trigonal magnesium germanium nitride (11-20) (P3m1, #156), thickness t = 9.6 Å; MS2 (remark: doubtful: it includes the strain energy of another functional's geometry); surface energy 1.2 J/m^2
rocksalt zirconium(IV) carbide (110) (Fm-3m, #225), thickness t = 6.7 Å; DFT (PBE); surface energy 3.1 J/m^2 [measured: ZrC (Fm-3m): mean surface energy 0.9 J/m²]
WCrGe2Si2 (Amm2), (010) surface, 9.1 Å film; MACE-MPA-0 (machine-learned potential); surface energy 1.4 J/m^2
orthorhombic TiRuSi (001) (Pnma, #62), thickness t = 3.6 Å; DFT (PBE); surface energy 2.3 J/m^2